When the rupture of the Sn–O linkage of SnF₃–OSi(OH)₃ (a molecular model of tin silicate) on reaction with H₃PO₄ in water (plus 3 explicit H2O, etchant conc. 1 M, route beginning with attachment of the incoming group to the metal) is calculated with PBE0-D3(BJ)/SMD//B3LYP-D4 (remark: this method missed its lab check; the metal has fewer neighbors than in many solids, so may react far more easily than its film; the metal may hold too few waters; ωB97M-V's barriers on metals are below measured ones; forms with a further bridge, which can be much lower, were left out), the overall free-energy barrier ΔG‡ (25 °C, largest climb from the reactants or any earlier minimum) is 66.5 kJ/mol and the lg(k/s⁻¹) per bond from Eyring theory at 25 °C and c(etchant) = 1 mol/L is 1.1.

We ran PBE0-D3(BJ)/SMD//B3LYP-D4 on the rupture of the Si–H bond in SiH(OH)₂-H on reaction with F⁻ in aqueous medium (1 M etchant, 3 more waters treated explicitly, associative channel, distinct from the lowest-lying path found) (remark: this method missed its lab check) and found that its overall free-energy barrier ΔG‡ (25 °C, largest climb from the reactants or any earlier minimum) is 70.4 kJ/mol.

When the solution-phase oxidation by HO₂⁻ of the Si–Si linkage in SiF₃–SiH(SiH₃)₂ (a cluster mimicking silicon, with water as solvent) (3 further explicit waters, etchant at 1 mol/L, a second alternative to the lowest path found, multistep oxidation) is calculated with LC-ωPBE-D3(BJ)/SMD//B3LYP-D4 (remark: this method missed its lab check; rough, as a constrained structure stands in for a saddle), the overall free-energy barrier ΔG‡ (25 °C, largest climb from the reactants or any earlier minimum) is 76.6 kJ/mol.

We ran r²SCAN-D4/SMD//B3LYP-D4 on the aqueous cleavage of the Si-O bond of Si-OH at a bridgehead of the cage Si(OSiH2O)3SiH (a cluster model of SiO2) by water (helped by H3PO4) (associative pathway, 3 additional explicit waters, etchant concentration 1 mol/L) (remark: this method missed its lab check) and found that its overall free-energy barrier ΔG‡ (25 °C, largest climb from the reactants or any earlier minimum) is 65.2 kJ/mol and its lg(k/s⁻¹) per bond from Eyring theory at 25 °C and c(etchant) = 1 mol/L is 1.4.

We ran ωB97M-V/SMD//B3LYP-D4 on the Si(OH)₃-Ge(GeH₃)₃ + H₂O₂ reaction in water (Si–Ge bond oxidation, cluster model of SiGe) (microsolvated by 3 additional H2O, etchant at 1 M, multistep oxidative route, not the lowest identified) (remark: this method missed its lab check; probably too high, as this functional overestimates saddles with a long O-O bond; ωB97M-V's barriers for Ge and SiGe are far above those from measured etch rates) and found that its overall free-energy barrier ΔG‡ (25 °C, largest climb from the reactants or any earlier minimum) is 103.3 kJ/mol.

We ran ωB97M-V/SMD//B3LYP-D4 on the aqueous cleavage of the Si-O bond of Si(OSiH3)F2-OSiH3 (a cluster model of SiO2) by HF2⁻ (no further explicit waters, etchant at 1 mol/L, associative path) (remark: this method missed its lab check; with so few waters the barrier may be far off) and found that its overall free-energy barrier ΔG‡ (25 °C, largest climb from the reactants or any earlier minimum) is 67.9 kJ/mol, its lg(k/s⁻¹) per bond from Eyring theory at 25 °C and c(etchant) = 1 mol/L is 0.9 and its log10 of the bimolecular Eyring rate constant per bond (L mol⁻¹ s⁻¹, 25 °C, dilute limit) is 3.3.

When the aqueous cleavage of the Zr-O bond of ZrF3-OSi(OH)3 (a cluster model of a silicate of Zr) by HF2⁻ (3 further explicit waters, etchant at 1 mol/L, an alternative to the lowest path found, a path on which the metal first binds the new group) is calculated with ωB97M-V/C-PCM//B3LYP-D4 (remark: this method missed its lab check; the metal has fewer neighbors than in many solids, so may react far more easily than its film; the metal may hold too few waters; ωB97M-V's barriers on metals are below measured ones; forms with a further bridge, which can be much lower, were left out), the overall free-energy barrier ΔG‡ (25 °C, largest climb from the reactants or any earlier minimum) is 46.8 kJ/mol.

When wet-etch cleavage of the Ge–O bond of Ge(GeH₃)₂(OH)–OGeH₃ (Ge native-oxide cluster model) by HF₂⁻(aq) (associative pathway, 3 additional explicit waters, etchant concentration 1 mol/L) is calculated with r²SCAN-D4/SMD//B3LYP-D4 (remark: this method missed its lab check), the overall free-energy barrier ΔG‡ (25 °C, largest climb from the reactants or any earlier minimum) is 41.1 kJ/mol and the lg(k/s⁻¹) per bond from Eyring theory at 25 °C and c(etchant) = 1 mol/L is 5.6.

We ran LC-ωPBE-D3(BJ)/SMD//B3LYP-D4 on Si–O bond scission in Si(OSiH₃)(OH)₂-OSiH₃, a molecular model of SiO₂, via acidic hydrolysis with H₃O⁺ in water (associative pathway, 2 additional explicit waters, etchant concentration 1 mol/L) (remark: this method missed its lab check; probably too high, as the hydronium must stay beside the bond) and found that its overall free-energy barrier ΔG‡ (25 °C, largest climb from the reactants or any earlier minimum) is 85.8 kJ/mol and its lg(k/s⁻¹) per bond from Eyring theory at 25 °C and c(etchant) = 1 mol/L is -2.2.

When H₃PO₄-mediated Sn–O bond scission in the SnO₂ model cluster Sn(OH)₃-OSn(OH)₃ in water (1 further explicit water, etchant at 1 mol/L, an alternative to the lowest path found, a path on which the metal first binds the new group) is calculated with PBE0-D3(BJ)/SMD//B3LYP-D4 (remark: this method missed its lab check; the metal has fewer neighbors than in many solids, so may react far more easily than its film; the metal may hold too few waters; ωB97M-V's barriers on metals are below measured ones; forms with a further bridge, which can be much lower, were left out), the overall free-energy barrier ΔG‡ (25 °C, largest climb from the reactants or any earlier minimum) is 37.7 kJ/mol.

We ran ωB97M-V/SMD//B3LYP-D4 on Si–C bond cleavage by HF in the low-k organosilicate cluster model Si(OH)₃-CH₃ in aqueous solution (no further explicit solvent waters, etchant at 1 M, associative pathway) (remark: this method missed its lab check) and found that its overall free-energy barrier ΔG‡ (25 °C, largest climb from the reactants or any earlier minimum) is 158.1 kJ/mol, its lg(k/s⁻¹) per bond from Eyring theory at 25 °C and c(etchant) = 1 mol/L is -14.9 and its log10 of the bimolecular Eyring rate constant per bond (L mol⁻¹ s⁻¹, 25 °C, dilute limit) is -14.9.

We ran r²SCAN-D4/SMD//B3LYP-D4 on aqueous-phase Si–O bond scission in the SiO₂ cluster model Si(OSiH₃)(OH)F-OSiH₃ by HO₂⁻ without O–O cleavage in the anion (associative pathway, 3 additional explicit waters, etchant concentration 1 mol/L) (remark: this method missed its lab check) and found that its overall free-energy barrier ΔG‡ (25 °C, largest climb from the reactants or any earlier minimum) is 61.0 kJ/mol and its lg(k/s⁻¹) per bond from Eyring theory at 25 °C and c(etchant) = 1 mol/L is 2.1.

When hydrolysis of the Si–N bond in the SiCN cluster model Si(NH₂)₃-N(CH₃)SiH₃ by H2O in aqueous solution (in pure water, 3 extra waters treated explicitly, associative pathway other than the most favorable one found) is calculated with LC-ωPBE-D3(BJ)/SMD//B3LYP-D4 (remark: this method missed its lab check; ωB97M-V's Si-N barriers are far below those from measured etch rates), the overall free-energy barrier ΔG‡ (25 °C, largest climb from the reactants or any earlier minimum) is 95.1 kJ/mol.

We ran ωB97M-V/C-PCM//B3LYP-D4 on water attack on SiH₂(OH)-H with Si–H bond rupture in aqueous media (alternative direct route with no adduct rather than the lowest route found, in neat water with 3 additional explicit waters) (remark: this method missed its lab check) and found that its overall free-energy barrier ΔG‡ (25 °C, largest climb from the reactants or any earlier minimum) is 117.6 kJ/mol.

We ran PBE0-D3(BJ)/SMD//B3LYP-D4 on the HF-induced splitting of the Si–N bond in a water-solvated silicon nitride cluster (SiF₃-NHSi(NH₂)₃) (associative pathway, 3 additional explicit waters, etchant concentration 1 mol/L) (remark: this method missed its lab check; another path, with a much lower barrier, may be taken instead; ωB97M-V's Si-N barriers are far below those from measured etch rates) and found that its overall free-energy barrier ΔG‡ (25 °C, largest climb from the reactants or any earlier minimum) is 44.6 kJ/mol and its lg(k/s⁻¹) per bond from Eyring theory at 25 °C and c(etchant) = 1 mol/L is 5.0.

We ran ωB97M-V/SMD//B3LYP-D4 on the aqueous cleavage of the Ge-N bond of GeF3-NH2 (a cluster model of the oxidised surface of a nitride of Ge) by acid hydrolysis with H3O⁺ (3 further explicit waters, etchant at 1 mol/L, associative path) (remark: this method missed its lab check) and found that its overall free-energy barrier ΔG‡ (25 °C, largest climb from the reactants or any earlier minimum) is 101.1 kJ/mol and its lg(k/s⁻¹) per bond from Eyring theory at 25 °C and c(etchant) = 1 mol/L is -4.9.

When the aqueous cleavage of the Si-O bond of Si(OSiH3)F2-OSiH3 (a cluster model of SiO2) by acid hydrolysis with H3O⁺ (2 further explicit waters, etchant at 1 mol/L, associative path) is calculated with ωB97M-V/SMD//B3LYP-D4 (remark: this method missed its lab check; a lower path may exist; probably too high, as the hydronium must stay beside the bond), the overall free-energy barrier ΔG‡ (25 °C, largest climb from the reactants or any earlier minimum) is 83.7 kJ/mol, the lg(k/s⁻¹) per bond from Eyring theory at 25 °C and c(etchant) = 1 mol/L is -1.9 and the log10 of the bimolecular Eyring rate constant per bond (L mol⁻¹ s⁻¹, 25 °C, dilute limit) is -1.9.

When Si-H bond cleavage in SiH(SiH₃)₂-H (Si cluster model) by aqueous F⁻ (6 additional explicit water molecules, 1 M etchant, direct pathway without an adduct, not the lowest path found) is calculated with LC-ωPBE-D3(BJ)/SMD//B3LYP-D4 (remark: this method missed its lab check), the overall free-energy barrier ΔG‡ (25 °C, largest climb from the reactants or any earlier minimum) is 116.3 kJ/mol.

When SiH(SiH₃)₂-H + HF (Si-H cleavage in water, Si cluster model) (associative pathway, 2 additional explicit waters, etchant concentration 1 mol/L) is calculated with LC-ωPBE-D3(BJ)/SMD//B3LYP-D4 (remark: this method missed its lab check), the overall free-energy barrier ΔG‡ (25 °C, largest climb from the reactants or any earlier minimum) is 123.2 kJ/mol and the lg(k/s⁻¹) per bond from Eyring theory at 25 °C and c(etchant) = 1 mol/L is -8.8.

We ran LC-ωPBE-D3(BJ)/SMD//B3LYP-D4 on OH⁻ cleavage of Si-C in Si(OH)₃-CH₂F(aq), a cluster model of a low-κ film as made or after plasma (associative pathway, 3 additional explicit waters, etchant concentration 1 mol/L) (remark: this method missed its lab check) and found that its overall free-energy barrier ΔG‡ (25 °C, largest climb from the reactants or any earlier minimum) is 113.8 kJ/mol and its lg(k/s⁻¹) per bond from Eyring theory at 25 °C and c(etchant) = 1 mol/L is -7.1.

When the aqueous cleavage of the Al-P bond of AlCl2(H2O)-PH2 (a cluster model of AlP) by OH⁻ (3 further explicit waters, etchant at 1 mol/L, hydrolysis) is calculated with DLPNO-CCSD(T)/CBS//B3LYP-D4 plus ωB97M-V/SMD solvation (remark: this method missed its lab check; a lower path may exist; the metal has fewer neighbors than in many solids, so may react far more easily than its film; the metal may hold too few waters; ωB97M-V's barriers on metals are below measured ones), the overall free-energy barrier ΔG‡ (25 °C, largest climb from the reactants or any earlier minimum) is 51.5 kJ/mol and the lg(k/s⁻¹) per bond from Eyring theory at 25 °C and c(etchant) = 1 mol/L is 3.8.

We ran PBE0-D3(BJ)/SMD//B3LYP-D4 on the aqueous cleavage of the Ta-O bond of TaO(OH)2-OTaO(OH)2 (a cluster model of Ta2O5) by OH⁻ (6 further explicit waters, etchant at 1 mol/L, hydrolysis) (remark: this method missed its lab check; the metal has fewer neighbors than in many solids, so may react far more easily than its film; the metal may hold too few waters; ωB97M-V's barriers on metals are below measured ones; forms with a further bridge, which can be much lower, were left out) and found that its overall free-energy barrier ΔG‡ (25 °C, largest climb from the reactants or any earlier minimum) is 55.0 kJ/mol and its lg(k/s⁻¹) per bond from Eyring theory at 25 °C and c(etchant) = 1 mol/L is 3.2.

We ran LC-ωPBE-D3(BJ)/SMD//B3LYP-D4 on the Si–N bond-breaking reaction of Si(NHSiH₃)₂(NH₂)-NHSiH₃ (a cluster representing silicon nitride) with F⁻ and NH₄⁺ in water (extra explicit H2O: 3, etchant: 1 mol/L, preassociated, mechanism: associative) (remark: this method missed its lab check; probably overstates the barrier, as another protonated group would leave first; ωB97M-V's Si-N barriers are far below those from measured etch rates) and found that its overall free-energy barrier ΔG‡ (25 °C, largest climb from the reactants or any earlier minimum) is 54.0 kJ/mol and its log10 of the Eyring rate constant per bond (s⁻¹) at 25 °C and 1 M preassociated etchant is 3.3.

When the aqueous cleavage of the Si-H bond of SiH(GeH3)2-H (a cluster model of SiGe) by NH2O⁻ (3 further explicit waters, etchant at 1 mol/L, an alternative to the lowest path found, associative path) is calculated with LC-ωPBE-D3(BJ)/SMD//B3LYP-D4 (remark: this method missed its lab check; rough, as a constrained structure stands in for a saddle), the overall free-energy barrier ΔG‡ (25 °C, largest climb from the reactants or any earlier minimum) is 92.4 kJ/mol.